Compound, Method, Energy relative to bcc [meV atom⁻¹]
fcc In, PET-MAD-S 1.6 (machine-learned potential), -23.96
face-centered cubic Ti, spline MEAM (force field), -72.40